DFT results

Formula, Space group, Functional, Result
Mg12PdIn3 intermetallic, P4/mmm, DFT (r2SCAN), modulus of rigidity (G) 21.9 GPa; modulus of elasticity 57.0 GPa; Poisson's ratio 0.30; ρ_calc 3.64 g/cm^3; bulk modulus under hydrostatic loading 48.5 GPa; A_U 1.0
Tl3PaGe2Te6, C2/m, r2SCAN+rVV10 shifted to the HSE06 gap, calculated blueshift of the absorption onset from the bandgap 0.65 eV; optical absorption edge at 10 μm⁻¹ (direct transitions only) 1.99 eV; direct-transition absorption coefficient α(589 nm) 20 per μm; η_max of an ideal 0.5 μm thick solar cell (direct transitions only) 16.0 %